crystal & symmetry & functional & heat of formation [eV per atom] & lab value \\
\hline
monoclinic RbNbMo2S3 & P21/m & DFT-PBE & -0.84 & - \\
trigonal CuAlCl4 & P3121 & r2SCAN+rVV10 & -1.41 & - \\
NbCoB2 & Pnma & DFT-PBE & -0.64 & - \\
orthorhombic MnFePt2 & Pmmm & DFT (r2SCAN) & -0.54 & - \\
orthorhombic NSF3 & Pnma & r2SCAN+D4 & -0.93 & - \\
monoclinic Ti2NiCu & P21/m & DFT-PBE & -0.23 & - \\
tetragonal ordered Cs2SbI1.5Cl4.5 & P4/nmm & HSEsol & -1.35 & - \\
monoclinic LiAuF4 & C2/m & hybrid DFT (HSE06) & -1.78 & - \\
triclinic Rb2C2O5 & P-1 & DFT (r2SCAN) & -1.74 & - \\
Li3Fe2O5 & Cc & r2SCAN+U & -1.87 & - \\
trigonal POF3 & P-3m1 & PBE+D3 & -2.45 & - \\
monoclinic Fe3OCl5 & Cm & r2SCAN+rVV10 & -1.20 & - \\
matlockite-type EuIF & - & r2SCAN+rVV10 & -3.07 & - \\
cubic Cs2MgRu(CN)6 & Fm-3m & r2SCAN+rVV10 & -0.45 & - \\
monoclinic Zn2Al2TaN5 & P21 & DFT (r2SCAN) & -1.06 & - \\
BeCN2 & Pbcm & DFT (r2SCAN) & -0.59 & - \\
cubic PbS & P213 & r2SCAN+rVV10 & -0.42 & PbS (Fm-3m): formation enthalpy = -100.4 kJ/mol, or -0.5203 eV/atom (298 K) \\
trigonal CsSrLuCl6 & P-31c & DFT-PBE & -2.35 & - \\
triclinic NaAgCl4 & P-1 & r2SCAN+rVV10 & -0.99 & - \\
SrNi3Ge2 & P63/mmc & DFT (r2SCAN) & -0.46 & - \\
tetragonal Na3LaBi2 & I-42d & r2SCAN+rVV10 & -0.67 & - \\
rhombohedral KFe2O4 & R-3 & DFT (r2SCAN) & -1.59 & - \\
orthorhombic PtBiSb & Pca21 & r2SCAN+rVV10 & -0.39 & - \\
K2PH2 & Imm2 & DFT-PBEsol & -0.25 & - \\
triclinic CrAsS8 & P1 & DFT-PBE & -0.19 & - \\
hexagonal Ta2Fe3Al & P63/mmc & DFT (r2SCAN) & -0.24 & - \\
hexagonal NaCN & P63mc & DFT-PBE & -0.16 & NaCN (Fm-3m): formation enthalpy = -87.5 kJ/mol (298 K) \\
monoclinic AlBO3 & P21/c & DFT (r2SCAN) & -2.92 & - \\
monoclinic NiCo2O2(BO3) & P2/m & DFT (r2SCAN) & -1.61 & - \\
rhombohedral Li4MgP2 & R-3m & DFT (r2SCAN) & -0.77 & - \\
monoclinic K4V2O7 & C2 & DFT (r2SCAN) & -2.47 & - \\
monoclinic Ba2LaBiO6 & C2/m & r2SCAN+rVV10 & -2.67 & - \\